Simulation summary

1. Be₉Mg₂Ga [P6̄2m, hexagonal]: LDA N(E) within ~0.4 eV of EF 0.156 states/eV per atom
2. TiMoCo [Ima2], Zn substituting for Co, 1 in 8: r2SCAN N(E) within ~0.4 eV of EF 0.990 states/eV per atom
3. HfTiIr₂Si₄ [Pm, monoclinic]: r2SCAN N(E) within ~0.4 eV of EF 0.463 states/eV per atom
4. GdNi5 [P6/mmm]: PBEsol+U N(E) within ~0.4 eV of EF 1.185 states/eV per atom, spin polarisation near the Fermi level 29.54 %, maximum local spin moment 6.943 μ_B
5. ordered Ta₀.₅Nb₀.₅S₂ [P6̄m2, hexagonal]: PBE+D3(BJ) (remark: doubtful) N(E) within ~0.4 eV of EF 0.647 states/eV per atom
6. AlZrNi2In [Cmmm]: PBE (remark: doubtful: the average over energy may be far from the value at the Fermi level itself, and can even change the other way) N(E) within ~0.4 eV of EF 0.616 states/eV per atom
7. Sr3Ca3Nb2O8 [Fmmm]: r2SCAN (remark: doubtful) N(E) within ~0.4 eV of EF 0.459 states/eV per atom
8. Ge₂PbC₃ [P3m1, trigonal], Sn_Ge defect (site 2 of 2), sublattice concentration 1/8: vdW-DF-cx N(E) within ~0.4 eV of EF 0.144 states/eV per atom
9. MoCrC₂ [P6₃/mmc, hexagonal], vanadium on the Mo site, sublattice concentration 1/8: PBE N(E) within ~0.4 eV of EF 0.405 states/eV per atom
10. ordered PtGe₀.₅Si₀.₅ [Pmc2₁, orthorhombic], Sb_Si defect, +1% biaxial strain in the (001) plane (indexed on the ordered cell), 12.5% Sb doping: PBEsol N(E) within ~0.4 eV of EF 0.290 states/eV per atom
11. TiRuO4 [Cmmm]: LDA N(E) within ~0.4 eV of EF 0.618 states/eV per atom, spin polarisation near the Fermi level -21.95 %, maximum local spin moment 0.659 μ_B
12. cubic Nb₃Sn, Zn_Sn defect, Zn doping level: 12.5%: PBEsol N(E) within ~0.4 eV of EF 1.177 states/eV per atom
13. ordered Hf₀.₆Ti₀.₄N [R3̄m, rhombohedral], Zr_Hf defect (site 1 of 2), Zr doping level: 8.33%: PBE N(E) within ~0.4 eV of EF 0.364 states/eV per atom
14. TiMoSe₄ [Pmma, orthorhombic]: PBE+D2 N(E) within ~0.4 eV of EF 0.600 states/eV per atom
15. WMo₂ [P3̄m1, trigonal], Nb_W defect, +1.2% biaxial strain in the (0001) plane (cubic {111}), 16.7% Nb substitution: PBEsol N(E) within ~0.4 eV of EF 0.549 states/eV per atom
16. B31 NiSi: PW91 N(E) within ~0.4 eV of EF 0.267 states/eV per atom
17. NiAl₃ [Cmmm, orthorhombic]: LDA N(E) within ~0.4 eV of EF 0.425 states/eV per atom
18. Ti₂Sn₂S₅Te₃ [Pm, monoclinic], Cl_S defect (site 4 of 5), Cl doping level: 20%: TPSS N(E) within ~0.4 eV of EF 0.344 states/eV per atom
19. rock-salt ZrN [Fm-3m]: r2SCAN N(E) within ~0.4 eV of EF 0.314 states/eV per atom
20. FePtNi [Cm], neutral Pt-on-Fe antisite (next to 3 Fe, 6 Ni and 3 Pt), 36-atom cell: r2SCAN N(E) within ~0.4 eV of EF 0.750 states/eV per atom, spin polarisation near the Fermi level -59.56 %, net spin magnetization integrated over the cell 48.7 μ_B, maximum local spin moment 3.289 μ_B
21. ordered TaAs₀.₅P₀.₅ [Imm2, orthorhombic], Liᵢ⁰ defect, 36 atoms/cell: r2SCAN N(E) within ~0.4 eV of EF 0.195 states/eV per atom
22. HfTaZrN3 [P3m1], O substituting for N (next to 3 Hf and 3 Zr), 3.7% O: PBEsol N(E) within ~0.4 eV of EF 0.335 states/eV per atom
23. LiTi2O4 [I41/amd], Ag substituting for Li, 1 in 4: MS2 N(E) within ~0.4 eV of EF 0.342 states/eV per atom
24. CdCuSe2 [R3m], Cl substituting for Se (next to 1 Cd and 3 Cu), 7.14% Cl: PBEsol N(E) within ~0.4 eV of EF 0.525 states/eV per atom